{"formula": "ordered In0.8Ga0.2As0.2Sb0.8", "sg": "Imm2", "xc": "HSE06 hybrid DFT", "theoretical bandgap energy [eV]": 0.18}
{"formula": "zinc-blende BeS", "sg": "F-43m", "measured": "band gap 5.5 eV", "xc": "LDA (VWN)", "theoretical bandgap energy [eV]": 2.90}
{"formula": "PbMoSe3Te", "sg": "Pm", "xc": "PBEsol+DMFT", "theoretical bandgap energy [eV]": 0.00}
{"formula": "HfTi2S6", "sg": "C2/m", "xc": "HSE12s", "theoretical bandgap energy [eV]": 1.04}
{"formula": "Zn3P2O8", "sg": "P-1", "xc": "HSE06 hybrid DFT", "theoretical bandgap energy [eV]": 5.23}
{"formula": "Cr2Ru3Ga", "sg": "P4/mmm", "xc": "r2SCAN meta-GGA", "theoretical bandgap energy [eV]": 0.00}
{"formula": "Ti3WC2N2", "sg": "R-3m", "xc": "BLYP", "theoretical bandgap energy [eV]": 0.00}
{"formula": "CrPt9Cu2", "sg": "P4/mmm", "xc": "PBEsol+DMFT", "theoretical bandgap energy [eV]": 0.00}
{"formula": "FeCo5Al4", "sg": "P4/mmm", "xc": "r2SCAN meta-GGA", "theoretical bandgap energy [eV]": 0.00}
{"formula": "RuAgF6", "sg": "R-3", "case": "+2.4% uniaxial strain along [0001]", "xc": "HLE17", "theoretical bandgap energy [eV]": 1.43}
{"formula": "SbOI", "sg": "P4/nmm", "xc": "mTASK", "theoretical bandgap energy [eV]": 2.16}
{"formula": "Ga4P3As", "sg": "R3m", "measured": "GaP0.75As0.25 (alloy, F-43m): band gap 2.12 eV (300 K, indirect, single-crystal epitaxial film, optical measurement)", "xc": "GW (G0W0 from r2SCAN)", "theoretical bandgap energy [eV]": 2.00}
{"formula": "NbCu3Al", "sg": "Cmcm", "case": "+0.75% uniaxial strain along [001]", "xc": "HSE06 hybrid DFT", "theoretical bandgap energy [eV]": 0.00}
{"formula": "Ta2IrAl5", "sg": "C2/m", "xc": "r2SCAN+SOC", "theoretical bandgap energy [eV]": 0.00}
{"formula": "RhCu2", "sg": "Cmcm", "case": "on the lattice of NiCu2", "xc": "r2SCAN meta-GGA", "theoretical bandgap energy [eV]": 0.00}
{"formula": "MnZnS2", "sg": "P3m1", "case": "spins alternating (10-10) planes", "xc": "HSE06 hybrid DFT", "theoretical bandgap energy [eV]": 3.05}
{"formula": "InSbSe", "sg": "Cm", "xc": "SCAN0", "theoretical bandgap energy [eV]": 2.23}
{"formula": "MoH3F3", "sg": "R3m", "xc": "GW (G0W0 from PBE)", "theoretical bandgap energy [eV]": 4.56}
{"formula": "In4Ga2N3As3", "sg": "P3m1", "case": "+0.75% biaxial strain in the (0001) plane", "xc": "HSE06 hybrid DFT", "theoretical bandgap energy [eV]": 0.00}
{"formula": "B2AsBi", "sg": "R3m", "case": "-2% uniaxial strain along [11-20]", "xc": "HSE06 hybrid DFT", "theoretical bandgap energy [eV]": 0.56}
{"formula": "Cd5NiO6", "sg": "P31m", "xc": "TASK", "theoretical bandgap energy [eV]": 0.00}
{"formula": "Cu6Si2O7", "sg": "C2/m", "xc": "sX-LDA", "theoretical bandgap energy [eV]": 1.88}
{"formula": "C8H5NiS5", "sg": "P21", "case": "at 1.5 GPa", "xc": "r2SCAN+D3(BJ)", "theoretical bandgap energy [eV]": 0.26}
{"formula": "CH3F", "sg": "P21/c", "case": "at 4 GPa", "xc": "HSE06+D3(BJ)", "remark": "doubtful: the cells may differ in a second way, such as a distortion that only some of them made, so their differences needn't come from the stated change", "theoretical bandgap energy [eV]": 8.85}
{"formula": "Pt2Au3", "sg": "R-3m", "xc": "r2SCAN meta-GGA", "theoretical bandgap energy [eV]": 0.00}
{"formula": "InB2N2Sb", "sg": "P3m1", "xc": "N12-SX", "theoretical bandgap energy [eV]": 0.00}
{"formula": "Mg2Co2Ge", "sg": "P4/mbm", "xc": "DFT (PBEsol)", "theoretical bandgap energy [eV]": 0.00}
{"formula": "Co3N", "sg": "P6322", "xc": "SCAN", "theoretical bandgap energy [eV]": 0.00}
{"formula": "Au2PSe", "sg": "R-3m", "xc": "HSE12s", "theoretical bandgap energy [eV]": 0.00}
{"formula": "SrNa2S2", "sg": "P-3m1", "case": "on the lattice of SrAg2S2", "xc": "TPSS", "theoretical bandgap energy [eV]": 3.55}
{"formula": "C3H3BrO2", "sg": "Cmc21", "case": "at 3 GPa", "xc": "PBEsol+D4", "theoretical bandgap energy [eV]": 2.61}
{"formula": "ZnMoN2", "sg": "P-6m2", "xc": "HISS", "theoretical bandgap energy [eV]": 0.00}